transition-state theory on rev-vdW-DF2//r2SCAN+rVV10 predicts that HfI4 adsorbed on amorphous SiO2 with 4.1 OH per nm² (1.45 nm² cell) (remark: not checked against measurements; one patch of a glass that a learned potential made; the reference surface relaxed to a lower form; the slab has a lower form) has an Arrhenius parameter E<sub>a</sub> of molecular desorption at 250 °C of 1.01 eV, a log10 k<sub>des</sub> (k<sub>des</sub> in s⁻¹) for desorption of the intact molecule at 150 °C of 6.5, a log10 k<sub>des</sub> (k<sub>des</sub> in s⁻¹) for desorption of the intact molecule at 250 °C of 8.8, a log10 k<sub>des</sub> (k<sub>des</sub> in s⁻¹) for desorption of the intact molecule at 350 °C of 10.4 and a log10 k<sub>des</sub> (k<sub>des</sub> in s⁻¹) for desorption of the intact molecule at 450 °C of 11.5. transition-state theory on rev-vdW-DF2//r2SCAN+rVV10 gives acetylacetone (enol) adsorbed on amorphous Si3N4 with 4.3 NH2 and 4.3 NH per nm² (1.16 nm² cell) (remark: not checked against measurements; one patch of a glass that a learned potential made; the slab has a lower form) an Arrhenius parameter E<sub>a</sub> of molecular desorption at 250 °C of 0.55 eV, a log10 k<sub>des</sub> (k<sub>des</sub> in s⁻¹) for desorption of the intact molecule at 150 °C of 10.8, a log10 k<sub>des</sub> (k<sub>des</sub> in s⁻¹) for desorption of the intact molecule at 250 °C of 12.0 and a log10 k<sub>des</sub> (k<sub>des</sub> in s⁻¹) for desorption of the intact molecule at 350 °C of 12.9. transition-state theory on optB88-vdW//r2SCAN+rVV10 predicts that bis(ethylcyclopentadienyl)ruthenium adsorbed on Ru(0001), with a full layer of H in fcc hollows (1.01 nm² cell) (remark: not checked against measurements; another reaction may be faster) has an Arrhenius parameter E<sub>a</sub> of molecular desorption at 250 °C of 1.00 eV, a log10 k<sub>des</sub> (k<sub>des</sub> in s⁻¹) for desorption of the intact molecule at 150 °C of 4.9, a log10 k<sub>des</sub> (k<sub>des</sub> in s⁻¹) for desorption of the intact molecule at 250 °C of 7.2, a log10 k<sub>des</sub> (k<sub>des</sub> in s⁻¹) for desorption of the intact molecule at 350 °C of 8.8 and a log10 k<sub>des</sub> (k<sub>des</sub> in s⁻¹) for desorption of the intact molecule at 450 °C of 9.9. transition-state theory on r2SCAN+rVV10 gives bis(acetylacetonato)dicarbonylruthenium adsorbed on bare tungsten(110) (1.48 nm² periodic slab model) (remark: crowded by its periodic images; the adsorbed molecule has a nearly broken bond) an Arrhenius parameter E<sub>a</sub> of molecular desorption at 250 °C of 6.14 eV, a log₁₀ of the Arrhenius prefactor for desorption of the intact molecule, in s⁻¹, at 250 °C of 22.7, a log10 k<sub>des</sub> (k<sub>des</sub> in s⁻¹) for desorption of the intact molecule at 150 °C of -50.5, a log10 k<sub>des</sub> (k<sub>des</sub> in s⁻¹) for desorption of the intact molecule at 250 °C of -36.5, a log10 k<sub>des</sub> (k<sub>des</sub> in s⁻¹) for desorption of the intact molecule at 350 °C of -27.0 and a log10 k<sub>des</sub> (k<sub>des</sub> in s⁻¹) for desorption of the intact molecule at 450 °C of -20.2. transition-state theory on rev-vdW-DF2//r2SCAN+rVV10 predicts that Mo(CO)6 adsorbed on a full inhibitor layer of trichloro(propyl)silane (bound by Si(nPr)Cl3 + H* → SiC3H7Cl2* + HCl; 2.7 per nm²), less one molecule per cell, on a-Al<sub>2</sub>O<sub>3</sub> with a surface OH coverage of 7.2 per nm² (1.11 nm² periodic slab model) (remark: not checked against measurements; one patch of a glass that a learned potential made; the slab has a lower form; with estimated vibrations) has an Arrhenius parameter E<sub>a</sub> of molecular desorption at 250 °C of 0.56 eV, a log10 k<sub>des</sub> (k<sub>des</sub> in s⁻¹) for desorption of the intact molecule at 150 °C of 9.8, a log10 k<sub>des</sub> (k<sub>des</sub> in s⁻¹) for desorption of the intact molecule at 250 °C of 11.1 and a log10 k<sub>des</sub> (k<sub>des</sub> in s⁻¹) for desorption of the intact molecule at 350 °C of 11.9.